{"compound": "perovskite-type Rh3HoB", "method": "r2SCAN", "μ_net without 4f moments [μB per formula unit]": 0.50, "μ₀M (excl. 4f moments) [T]": 0.080, "percent spin polarization at the Fermi level excluding 4f moments": 4}
{"compound": "UTb2Cs3S6", "space_group": "#12", "method": "r²SCAN+rVV10", "μ_net without 4f moments [μB per formula unit]": 3, "μ₀M (excl. 4f moments) [T]": 0.099, "percent spin polarization at the Fermi level excluding 4f moments": 86}
{"compound": "Ga8FeTb2", "space_group": "#123", "method": "r2SCAN", "μ_net without 4f moments [μB per formula unit]": 0.00}
{"compound": "UNd2Cs2S6", "space_group": "#12", "method": "r²SCAN+rVV10", "μ_net without 4f moments [μB per formula unit]": 0.00}